Calculated properties

At the rVV10 level, CaMgNiGe2 (I-4m2) shows a density of states N(E) averaged over approximately E_F ± 0.4 eV of 0.496 states/eV per atom. According to rMS-RPBEl, monoclinic Fe9Al15O32 (C2/m) (remark: not the ground state) has a density of states N(E) averaged over approximately E_F ± 0.4 eV of 0.211 states/eV per atom, a near-E_F spin polarization of -99.08 % and a maximum local spin moment of 3.765 μ_B. According to r2SCAN, tetragonal La2Ag3CuSn4 (P-4m2) has a density of states N(E) averaged over approximately E_F ± 0.4 eV of 0.357 states/eV per atom. At the optB88-vdW level, trigonal Sr6RhGa2 (P31m) shows a density of states N(E) averaged over approximately E_F ± 0.4 eV of 0.798 states/eV per atom.